According to r²SCAN+rVV10, tetragonal CuSbAs₂ [I-42d] has a net magnetic moment μ of 0.00 μB/atom.
According to r²SCAN+rVV10, monoclinic Cd₃Te₂Se [Cc] has a volume of 32.4 Å3/atom.
According to r²SCAN, the (311) surface of half-Heusler TiPdSn [F-43m] (remark: may be polar) has a γ_surf of 1.66 J m⁻².
According to HSE, orthorhombic CuFeO₅P [Pnma] has a computed smallest direct gap of 3.67 eV.
According to r²SCAN, Mn3Co2RuAs3 [Amm2] has a net magnetic moment μ of 1.40 μB/atom.
At the r²SCAN level, a (11-23) slab of rhombohedral TiCr₃Cu₂S₈ [R-3m] shows a γ_surf of 0.79 J m⁻².
At the r²SCAN level, the (101) surface of BaMg4Si3 [P4/mmm] shows a work function Φ of 2.24 eV.
At the HSE06, with r²SCAN's spin-orbit correction level, monoclinic NbCuO₃ [C2/m] shows a computed cell absorber Eg of 2.20 eV. Experimentally, NbCuO3 (C2/m) has a band gap of 2.0 eV (monoclinic).